First-principles data

Within r²SCAN+rVV10, the (0001) surface of TlPd2Se3 (space group P-3m1) is found to have a VBM depth below vacuum of 5.0 eV.